DFT results

tetragonal Sc3Au2Cu [P4/mmm] by r2SCAN+SOC (remark: doubtful: it includes the strain energy of another functional's geometry) => ΔEf -0.70 eV per atom
TaNbO5 [P2/m] by evGW0@PBEsol => computed maximum gap around the Fermi energy 3.353 eV, computed energy separation between the highest filled and lowest empty states 3.353 eV
Ni6SnTeSe [I4mm], (100) surface, 7.4 Å film by HSE06 hybrid DFT => WF 4.59 eV
rhombohedral Ta3TiVC5 [R3m], point defect Zr_Ta (site 3 of 3), sublattice concentration 1/12 by r2SCAN meta-GGA (remark: doubtful: the cells may differ in a second way, such as a distortion that only some of them made, so their differences needn't come from the stated change) => D(E) averaged from about 0.4 eV below to about 0.4 eV above EF 0.315 states/eV per atom
monoclinic K2NaGaI4 [P2/m], point defect v_I× (next to 2 Ga, 3 K and 1 Na), 32-atom simulation cell by DSH => computed maximum gap around the Fermi energy 2.208 eV, computed energy separation between the highest filled and lowest empty states 2.034 eV, total magnetization of the cell 1 Bohr magnetons, largest single-site spin moment (m_max) 0.223 Bohr magnetons
MgCdS2 [P-4m2], Au substituting for Mg, 1 in 8 by OFR2 (remark: doubtful: it includes the strain energy of another functional's geometry) => energy of substitution 4.09 eV
monoclinic Ba2ZnSn [P2_1/m], (0 1 0) face, 9.6-Å-thick slab by r2SCAN+SOC (remark: doubtful: it includes the strain energy of another functional's geometry) => surface energy per unit area 0.56 J m-2
BaCa3Pd8 [P3m1], La substituting for Ca (next to 4 Ca and 12 Pd), 1 in 9 by r2SCAN+SOC => D(E) averaged from about 0.4 eV below to about 0.4 eV above EF 0.356 states/eV per atom
tetragonal ZrCoSi [P4/nmm], (1 0 0) face, 13.0-Å-thick slab by PBEsol+DMFT => maximum PM-phase persistent d-shell moment 0.154 Bohr magnetons, maximum instantaneous local moment of a d shell 1.398 Bohr magnetons, quasi-particle mass in units of the bare band mass 1.160
monoclinic Ca2Ir2Al3 [C2/m], point defect Ca_Al× (next to 2 Al and 4 Ir), 28-atom simulation cell by HSE06 hybrid DFT => D(E) averaged from about 0.4 eV below to about 0.4 eV above EF 0.387 states/eV per atom
monoclinic La2Pt2Ga3Ge3 [C2] by SevenNet-l3i5 (machine-learned potential) => G_VRH 18.34 GPa, Hill Young's modulus EH 51.67 GPa, max. Γ phonon freq. (computed cell) 238.6 cm⁻¹, alloy formation enthalpy from the I4mm parent compounds LaPtGa3 and LaPtGe3 -8.080 meV atom⁻¹, Poisson's ratio νH in the Hill approximation 0.409, polycrystalline longitudinal elastic wave velocity vl 3.679 km s⁻¹
orthorhombic CsNa2H2F [Immm], point defect v_F×, 30-atom cell, μi = μi(pure element) by DFT (PBEsol) => E_form 5.92 eV